Calculated properties

crystal  space group  case  method  Debye temperature (elastic) [K]  measured
La2BiTe  Cmme  -  DFT (r2SCAN)  201.8  -
KNa₂AsO₄  I4̄2m  -  DFT-PBEsol  349.3  -
KClF₆  R3̄m  -  BLYP+D3  337.0  -
VSi₂ (vanadium silicide)  I4/mmm  cell parameters taken from VGe₂  DFT-PBEsol  653.6  unstrained VSi2 (P6222): Debye temperature 660 K (calorimetric, low-temperature specific heat)
Cu2HgSiS4  I-42m  -  DFT-PBEsol  299.0  -
Sr4BaS5  I4/mmm  -  DFT-PBEsol  313.4  -
LaVNO  P4/mmm  -  PET-OMat-S (machine-learned potential)  439.3  -
MgAl2Te4  Ama2  on the lattice of MgGa2Te4  DFT-PBEsol  191.3  -
MgCdZn₄Se₆ (magnesium cadmium zinc selenide)  P3m1  -  DFT-PBEsol  240.4  -
Ti₃VC₃ (titanium vanadium carbide)  Cmcm  -  DFT (r2SCAN)  775.2  -
IrPTe  Pmn21  -  DFT-PBEsol  371.0  -
BaPb2Te2Se  Immm  on the lattice of SrPb2Te2Se  DFT-PBEsol  173.6  -
LiNaBi₂Te₄ (lithium sodium bismuth telluride)  P2/m  -  DFT (r2SCAN)  179.9  -
Sc₃Au₂Zn₂Sn₂ intermetallic  Cm  -  DFT (r2SCAN)  278.1  -
Nb₃Ta₂W₃ intermetallic  Immm  -  DFT-PBEsol  283.7  -
Ni₄IrCu₂ intermetallic  C2/m  -  DFT (r2SCAN)  418.3  -
HfIrAg intermetallic  Cmcm  -  DFT (r2SCAN)  246.5  -
Mg₂Al intermetallic  Cmcm  -  EAM (force field)  415.6  -
SrCaMgPAs  Cmc2₁  -  DFT-PBEsol  335.0  -
Ca₂PtO₄ (calcium platinum oxide)  Cmmm  -  DFT (r2SCAN)  425.5  -
WMo₂Ni intermetallic  P4/mmm  -  DFT-PBEsol  360.1  -
Nb2V2B3  C2/m  -  hybrid DFT (HSE06)  682.7  -
NbNi₃ intermetallic  P6₃/mmc  -  SevenNet-0 (machine-learned potential)  331.0  -
Rh₃PtAl₄ intermetallic  Pmmm  -  DFT-PBEsol  453.4  -